DFT results

Compound  Symmetry  Method  VB1–VB2 splitting [eV]
cesium thallium silver bromide (CsTlAg₂Br₆)  R3  r2SCAN+rVV10  0.00